{"compound": "Σ15 (5-12)[11-2] symmetric tilt grain boundary in bcc Mo", "method": "r2SCAN", "site-to-nucleus distance of the largest interstitial site [Å]": 2.19}
{"compound": "the Σ3 (11-1)/(-1-15)[1-10] asymmetric tilt grain boundary in CsCl-type IrAl", "method": "r2SCAN", "site-to-nucleus distance of the largest interstitial site [Å]": 2.14}
{"compound": "the Σ3 (11-1)/(-1-15)[1-10] asymmetric tilt grain boundary in fcc Al", "method": "r2SCAN", "site-to-nucleus distance of the largest interstitial site [Å]": 2.12}
{"compound": "Σ53 (950)[001] symmetric tilt grain boundary in fcc Cu", "method": "r2SCAN", "site-to-nucleus distance of the largest interstitial site [Å]": 2.03}
{"compound": "rock-salt TiN Σ17 (530)[001] symmetric tilt grain boundary", "method": "r2SCAN", "site-to-nucleus distance of the largest interstitial site [Å]": 2.15}
{"compound": "Σ51 (772)[1-10] symmetric tilt grain boundary in bcc W", "method": "r2SCAN", "site-to-nucleus distance of the largest interstitial site [Å]": 2.16}
{"compound": "the Σ59 (553)[1-10] symmetric tilt grain boundary in diamond-cubic C", "method": "r2SCAN", "site-to-nucleus distance of the largest interstitial site [Å]": 1.78}
{"compound": "Σ7 (41-50)[0001] symmetric tilt grain boundary in hcp Ru", "method": "r2SCAN", "site-to-nucleus distance of the largest interstitial site [Å]": 2.03}